Formula  Space group  Case  Theory  Remark  Result
Ni$_{3}$In  Pm$\bar{3}$m  shear strain of +3.6% between the [110] and [001] directions  HISS  doubtful  energy relative to the unstrained structure -198.9 meV per atom; shear stress τ 3.352 GPa
Ru4Pd4Ni  I4/mmm  +1% uniaxial strain along [001]  MACE-MPA-0 (machine-learned potential)  -  energy relative to the unstrained structure 0.859 meV per atom; uniaxial stress σ (positive in tension) 1.924 GPa
cubic BaFeO$_{3}$  -  -1.2% [111] uniaxial strain  PET-OMat-S (machine-learned potential)  -  energy relative to the unstrained structure 1.301 meV per atom; uniaxial stress σ (positive in tension) -2.686 GPa
Ti$_{4}$CN$_{3}$  Cmmm  -0.8% [010] uniaxial strain  GFN1-xTB (tight binding)  -  energy relative to the unstrained structure 0.502 meV per atom; uniaxial stress σ (positive in tension) -2.385 GPa
Pb$_{2}$Sn$_{2}$SeS$_{3}$  Cmmm  uniaxial [001] strain of +1%, laterally clamped  r²SCAN+rVV10+SOC  -  energy relative to the unstrained structure 0.834 meV per atom; uniaxial stress σ (positive in tension) 0.996 GPa
LaPtGa$_{2}$  Cmmm  (010)-plane biaxial strain: -4.5%  r2SCAN  doubtful: two programs disagree under PBEsol  energy relative to the unstrained structure 56.23 meV per atom
Au7Ni2  P-31m  -0.5% uniaxial strain along [1-100]  EAM (force field)  -  energy relative to the unstrained structure 0.125 meV per atom; uniaxial stress σ (positive in tension) -0.508 GPa
Pb$_{4}$SSe$_{2}$Te  C2/m  (001)-plane biaxial strain: +1.5%  PBEsol  -  energy relative to the unstrained structure 3.732 meV per atom; average of the two in-plane principal stresses (tension taken as positive) 1.383 GPa
MgHg3S4  R3m  +3% biaxial strain in the (11-20) plane  LDA  -  energy relative to the unstrained structure 10.41 meV per atom; average of the two in-plane principal stresses (tension taken as positive) 2.355 GPa
C12H12N2Te2  P-1  -1.5% uniaxial strain along [001]  r²SCAN+D3(BJ)  -  energy relative to the unstrained structure 0.035 meV per atom; uniaxial stress σ (positive in tension) -0.161 GPa
1T-platinum disulphide  -  shear strain of +3.38% between the [1$\bar{1}$00] and [0001] directions  r²SCAN+D3(BJ)-ATM  -  energy relative to the unstrained structure 1.265 meV per atom; shear stress τ 0.605 GPa
BAl6P2As5  Imm2  -0.5% biaxial strain in the (001) plane  PET-MAD-S 1.6+D3(BJ) (machine-learned potential)  -  energy relative to the unstrained structure 0.423 meV per atom; average of the two in-plane principal stresses (tension taken as positive) -0.668 GPa
niobium monoarsenide  I4$_{1}$md  shear strain of +0.75% between the [100] and [001] directions  LDA  -  energy relative to the unstrained structure 0.140 meV per atom; shear stress τ 0.499 GPa
C$_{6}$Al$_{2}$Cl$_{10}$N$_{2}$S$_{4}$  P$\bar{1}$  -2% [001] uniaxial strain  r²SCAN+D3(BJ)  -  energy relative to the unstrained structure 0.142 meV per atom; uniaxial stress σ (positive in tension) -0.107 GPa
RhCu$_{3}$  I4/mmm  shear strain of +3.6% between the [100] and [001] directions  SevenNet-0 (machine-learned potential)  -  energy relative to the unstrained structure 4.205 meV per atom; shear stress τ 2.924 GPa
La$_{2}$Pt$_{8}$P  Amm2  +1.6% [100] uniaxial strain  PET-OMAD-S (machine-learned potential)  -  energy relative to the unstrained structure 2.459 meV per atom; uniaxial stress σ (positive in tension) 2.733 GPa